DFT results

When a neutral Sr-on-Ca antisite (next to 4 Ba and 8 Ca) in Ba4Sr4Ca5 (space group P-1) (26-atom cell, from the pure elements) is calculated with r²SCAN, the defect formation enthalpy ΔH_f is -0.03 eV.
We ran r²SCAN on a neutral Hg vacancy in BaHg2 (space group Imma) (24-atom cell, Ba-rich) and found that its defect formation enthalpy ΔH_f is 0.20 eV.
When the neutral C vacancy in Sc₄GeCBi (space group P2₁/m) (28-atom supercell, elemental reference states) is calculated with rev-vdW-DF2 (remark: doubtful: it includes the strain energy of another functional's geometry), the defect formation enthalpy ΔH_f is 2.29 eV.
When a neutral Sb vacancy (site 3 of 5) in BiSb5Te9 (space group P3m1) (45-atom cell, from the pure elements) is calculated with r2SCAN+D3(BJ), the defect formation enthalpy ΔH_f is 1.91 eV.